First-principles data

Formula  Symmetry  Case  Method  Electronic permittivity, as AMSET was given it
CuHfS3Tl  Pnma  -  perturbation theory (r2SCAN)  7.8
In2SiTe  I-42d  temperature: 600, bands: hse06, carriers: holes, doping: 19  perturbation theory (r2SCAN)  12.0
WMoTeSe3  Pmn21  temperature: 600, bands: hse06, carriers: electrons, doping: 19  perturbation theory (r2SCAN)  13.0
Cu2S3SiTeZn  Cm  -  perturbation theory (r2SCAN)  7.7
Ag3AuGa2In2Te8  P-4  temperature: 900, bands: hse06, carriers: holes, doping: 19  perturbation theory (r2SCAN)  11.1
S2Sc2Se2Te3Y2  P-1  temperature: 600, bands: hse06, carriers: holes, doping: 19  perturbation theory (r2SCAN)  20.8
AlGeNaSn4  P1  temperature: 900, bands: hse06, carriers: holes, doping: 19  perturbation theory (r2SCAN)  16.5
KInSb4  Fdd2  temperature: 300, bands: hse06, carriers: electrons, doping: 19  perturbation theory (r2SCAN)  16.8
AgInTeSe  I212121  temperature: 900, bands: hse06, carriers: holes, doping: 19  perturbation theory (r2SCAN)  9.2
STe8  C2  temperature: 600, bands: hse06, carriers: holes, doping: 19  perturbation theory (r2SCAN)  19.6
Cs2NaPt3RhTe6  R-3m  temperature: 300, bands: hse06, carriers: holes, doping: 19  perturbation theory (r2SCAN)  10.5
rutile GeO2  P42/mnm  -  perturbation theory (r2SCAN)  4.0
As2AuCuTe2  P2_1/c  -  perturbation theory (r2SCAN)  28.9
AlAuTe2  Ibam  temperature: 900, bands: hse06, carriers: electrons, doping: 19  perturbation theory (r2SCAN)  8.3
PbSe4Sn3  Pm  temperature: 900, bands: hse06, carriers: electrons, doping: 19  perturbation theory (r2SCAN)  14.8
AuCdCuSiTe4  Pc  -  perturbation theory (r2SCAN)  11.0
CsSbZn  P6_3/mmc  temperature: 600, bands: hse06, carriers: holes, doping: 19  perturbation theory (r2SCAN)  9.3
TlCuO  I41/a  temperature: 900, bands: hse06, carriers: electrons, doping: 19  perturbation theory (r2SCAN+U)  7.1
GaN2OP  P2_1  temperature: 300, bands: hse06, carriers: electrons, doping: 19  perturbation theory (r2SCAN)  3.5
Ba4Bi2Te  I-42d  temperature: 600, bands: hse06, carriers: electrons, doping: 19  perturbation theory (r2SCAN)  9.0
Ga2Te3  I-42d  temperature: 600, bands: hse06, carriers: holes, doping: 19  perturbation theory (r2SCAN)  10.6
Cu4CdZnO8  I-4m2  -  perturbation theory (r2SCAN)  7.0
CaSn4Te5  Imm2  temperature: 600, bands: hse06, carriers: holes, doping: 19  perturbation theory (r2SCAN)  34.0
BePo  P6_3mc  temperature: 300, bands: hse06, carriers: holes, doping: 19  perturbation theory (r2SCAN)  8.2